Calculated properties

tetragonal FePt₉Ti₂ (P4/mmm)
functional: PBEsol
remark: not the ground state
formation energy: -0.7 eV/atom

trigonal PbSe₂TeZn₂ (P3m1)
functional: LDA
remark: doubtful: it includes the strain energy of another functional's geometry
formation energy: -0.4 eV/atom

hexagonal Al₃Ga₂PdZn₃ (P-62m)
functional: PBEsol
formation energy: -0.2 eV/atom

YScCSe (P63mc)
functional: PET-OMAD-S (machine-learned potential)
formation energy: -1.2 eV/atom

rhombohedral CuSTeY (R-3m)
functional: PET-OMAD-S (machine-learned potential)
remark: doubtful: it includes the strain energy of another functional's geometry
formation energy: -1.1 eV/atom

monoclinic HfTe₈VZr₂ (P2/m)
functional: HSE06+D3(BJ)
formation energy: -0.9 eV/atom

trigonal AgCo₄Ir (P3m1)
functional: r2SCAN
formation energy: 0.2 eV/atom

HfTaSi (P-62m)
functional: r2SCAN+rVV10
remark: doubtful: it includes the strain energy of another functional's geometry
formation energy: -0.7 eV/atom

monoclinic In₂STe₂ (C2/m)
functional: mBEEF
remark: doubtful: it includes the strain energy of another functional's geometry
formation energy: -0.5 eV/atom

monoclinic Co₂Nb₃Si₄Ta (Cm)
functional: HSE06
formation energy: -0.7 eV/atom

trigonal Cd₃S₂Se₂Zn (P3m1)
functional: PBEsol
formation energy: -0.6 eV/atom

monoclinic AlLa₄SbSe₂ (P2/m)
functional: LDA
remark: doubtful: it includes the strain energy of another functional's geometry
formation energy: -1.3 eV/atom

rhombohedral Al₂Bi₂Ca (R-3m)
functional: PBEsol
formation energy: -0.2 eV/atom

cubic Cu₆Se₈TiW (F-43m)
functional: BEEF-vdW
remark: doubtful: it includes the strain energy of another functional's geometry
formation energy: -0.4 eV/atom

cubic LaPb (Pm-3m)
functional: BEEF-vdW
formation energy: -0.5 eV/atom

rhombohedral HgMg₂S₄Zn (R3m)
functional: PBEsol
formation energy: -0.9 eV/atom

Cr2MoVN4 (P-6m2), P-6m2 order with 9% unlike pairs
functional: HSE06
remark: doubtful: it includes the strain energy of another functional's geometry
formation energy: -0.4 eV/atom

hexagonal In₂NSn (P6₃/mmc)
functional: LDA
remark: doubtful: it includes the strain energy of another functional's geometry
formation energy: 0.1 eV/atom

trigonal CoCu₃Sn₄ (P-3m1)
functional: r2SCAN
formation energy: 0.0 eV/atom

SnHfMoS6 (P3m1)
functional: r2SCAN+rVV10
formation energy: -1.0 eV/atom

cubic LaRuZn₄ (F-43m)
functional: rVV10
formation energy: -0.2 eV/atom

trigonal Al₂As₅In₄P (P3m1)
functional: PET-OMat-S+D3(BJ) (machine-learned potential)
formation energy: -0.2 eV/atom

orthorhombic Mo₂Te₈TiW (Imm2)
functional: rev-vdW-DF2
formation energy: -0.3 eV/atom

tetragonal Al₂Ru (I4/mmm)
functional: HSE06
remark: doubtful: it includes the strain energy of another functional's geometry
formation energy: -0.9 eV/atom